crystal & symmetry & case & method & remark & formation energy [eV] \\
\hline
tetragonal SrMg2AuGa & I4mm & neutral Au_Ga defect, supercell size: 25 atoms, reference: pure elements & DFT-r2SCAN & - & -0.80 \\
monoclinic Pb3S2Se & Cm & neutral S_Pb defect (site 6 of 6), supercell size: 36 atoms, reference: pure elements & DFT-r2SCAN & - & 2.21 \\
monoclinic LaTl2BiSe4 & P2/m & neutral Se_Bi defect, supercell size: 32 atoms, reference: pure elements & PET-OMat-S (machine-learned potential) & - & 2.33 \\
trigonal TaNb3V2C3 & P3m1 & neutral Nb_Ta defect, supercell size: 36 atoms, reference: pure elements & MACE-MPA-0 (machine-learned potential) & - & 0.25 \\
triclinic SrMg11Ni & P-1 & neutral Ni_i defect, supercell size: 26 atoms, reference: pure elements & SevenNet-l3i5 (machine-learned potential) & - & 0.06 \\
NbMoSi & Pnma & neutral Si vacancy, 24-atom cell, from the pure elements & mBEEF & doubtful: it includes the strain energy of another functional's geometry & 3.11 \\
Pt5S4Se6 & P-3m1 & neutral Pt interstitial, 60-atom cell, from the pure elements & rVV10 & - & 1.55 \\
tetragonal Ca2NbNi3As4 & P-4m2 & neutral Vac_Ni defect (4-fold site), supercell size: 30 atoms, reference: pure elements & DFT-r2SCAN & - & 0.91 \\